r²SCAN predicts that Y2Rh5Sb3 (Cmc21) has a V/N of 19.1 Å3/atom.